Calculated properties

Q: What does r²SCAN give for monoclinic Ta₆CN₂ (space group C2/m) (-2.4% biaxial strain in the (001) plane)?
A: The distance from Ta to its farthest first-shell neighbor is 2.178 Å and the out-of-plane strain normal to (001) is 2.621 %.

Q: What does PW91 give for thortveitite-type zinc pyrovanadate?
A: The calculated band gap is 2.33 eV.

Task: estimate the MACE-MPA-0 (machine-learned potential) result for orthorhombic HfTiSi₂ (space group Cmmm).
Answer: cell volume per atom 16.2 Å^3/atom

Q: What does DFT-LDA give for rhombohedral ZnGeN₂ (zinc germanium nitride) (space group R3m) (-1.6% biaxial strain in the (0001) plane)?
A: The a-axis lattice constant is 3.107 Å, the c is 15.74 Å, the ρ_calc is 6.287 g/cm3, the ⟨dNN⟩ is 1.848 Å, the distance from germanium to the closest atom in its first coordination shell is 1.764 Å and the distance from Ge to its farthest first-shell neighbor is 1.935 Å.